With PBEsol, we obtain for lead diffusion in the Rh lattice (remark: the same calculation in r2SCAN missed its lab check) an excess energy of Pb on a substitutional site over the most favorable Pb configuration there of 0.00 eV and an energy of substitutional Pb paired with an Rh-site vacancy, relative to the lowest-energy Pb state there of 1.50 eV.